GaNaTe2 (I4/mcm, No. 140) was studied in r2SCAN+rVV10 with independent particles and HSE06's gap, where its electronic permittivity by independent particles equals 8.34, its spread of the onset of absorption between polarisations equals 0.16 eV, its limiting solar efficiency of a film 500 nm thick equals 6.3 % and its absorption coefficient at 589 nm equals 0.26 per μm.
ZnLaSbO (P4/nmm, No. 129) was studied in r2SCAN with independent particles and r2SCAN's gap, where its electronic permittivity by independent particles equals 11.08 and its spread of the onset of absorption between polarisations equals 0.53 eV.
Within r2SCAN+rVV10 with independent particles and r2SCAN+rVV10's gap, MgIn2SnP4 (Pmn21) is found to have an electronic permittivity by independent particles of 9.04 and a spread of the onset of absorption between polarisations of 0.10 eV.
Na2LiAuSe2 (Ibam) was studied in an independent-particle absorption spectrum (r2SCAN, shifted to HSE06's gap), where its electronic permittivity by independent particles equals 4.75, its Abbe number equals 12.9, its spread of the onset of absorption between polarisations equals 0.18 eV and its calculated height of the onset of absorption above the band gap equals 0.60 eV.